Computed values

crystal; symmetry; case; functional; remark; hydrostatic stress σh (tension positive) at 8% average linear strain [GPa]; hydrostatic stress σh (tension positive) at 10% average linear strain [GPa]; hydrostatic stress σh (tension positive) at 11% average linear strain [GPa]; hydrostatic stress σh (tension positive) at 12% average linear strain [GPa]; hydrostatic stress σh (tension positive) at 12.5% average linear strain [GPa]; hydrostatic stress σh (tension positive) at 13% average linear strain [GPa]
orthorhombic NiSi; No. 62; MnP-type (b shortest, c longest axis), in volumetric tension; RPBE; "not well converged with the k-mesh, so an early peak may not be real; past the first instability in r2SCAN"; 20.6; 21.9; 22.2; 22.0; 21.7; 21.0